Calculations on RbTlLaInO₄ (P2/m) with MACE-MPA-0 (machine-learned potential) yield a ΔH_mix relative to Rb₂LaInO₄ (P2/m) and Tl₂LaInO₄ (P2/m) of 11.52 meV atom⁻¹.